Computed values

Task: estimate the GGA-PBE result for Ta2C in Pnnm (no spin).
Answer: mass density 14.87 g/cm3, crystal binding energy relative to isolated atoms 8.62 eV per atom and total density of states (TDOS) at EF 0.27 per eV per atom
When Ta2C (hexagonal) is measured, the density is 15 g/cm³ (theoretical (fully dense)) and the cohesive energy is 8.58 eV per atom (atomization energy from thermochemical data at 298 K).

Task: estimate the r²SCAN result for LuNaRb2F6 in C2/m, no. 12.
Answer: calculated VBM–CBM gap 6.5 eV

Q: What does r²SCAN give for Co4Ge2P7S3 in P1, no. 1?
A: The total magnetic moment per atom is 0.0 μB/atom.

Task: estimate the GGA-PBE result for BaBeSbH in P3m1.
Answer: mass density 5.22 g/cm3, ΔE vs. competing phases -92 meV per atom and crystal binding energy relative to isolated atoms 3.26 eV per atom

Q: What does r2SCAN+rVV10 give for MnNi2P in Cmcm?
A: The V/N is 12 A^3/atom.

Q: What does r²SCAN give for ScY3O6 in P21/m, no. 11?
A: The formation enthalpy is -3.8 eV per atom.

Task: estimate the r²SCAN result for LaGdO3 in P21/c.
Answer: V/N 15 A^3/atom

Task: estimate the GGA-PBE result for ZnNi2La in R-3m, no. 166.
Answer: formation enthalpy -0.3 eV per atom

Task: estimate the r²SCAN result for Sn5Cs2Xe3S10 in P-1, no. 2.
Answer: V/N 29 A^3/atom

Q: What does GGA-PBE give for MnTe2 in Pa-3, no. 205?
A: The mass density is 7.10 g/cm3, the ΔE vs. competing phases is 97 meV per atom, the crystal binding energy relative to isolated atoms is 3.02 eV per atom and the total density of states (TDOS) at EF is 0.86 per eV per atom.
When it is measured, the density is 6.15 g/cm³ (from lattice constant).

Task: estimate the a learned potential, on a structure that the potential relaxed and DFT didn't result for AlH12SeBrO9 in R3, no. 146.
Answer: MLIP-relaxed volume (no DFT relaxation) 9.56 A^3/atom, MLIP formation energy (MLIP-relaxed structure, no DFT relaxation) -1.269 eV per atom and ΔE_MLIP vs. competing phases (MLIP-relaxed, not DFT-relaxed) 41 meV per atom

Q: What does r2SCAN, Reuss's bound at 300 K give for Lu2H2TeSe in P3m1, no. 156?
A: The r2SCAN Reuss-averaged bulk modulus at room temperature is 78.9 GPa.